Computed values

HSE06 with spin–orbit coupling predicts that the GaAs₁₋ₓSbₓ (x = 0.125)–AlₓGa₁₋ₓAs (x = 0.6875) heterointerface, pseudomorphic on GaAs(001) has a conduction band step from the first layer to the second layer of 0.285 eV, a valence band step from the second layer to the first layer of 0.612 eV, a theoretical E_g(first layer) of 1.06 eV and a theoretical E_g(second layer) of 1.95 eV.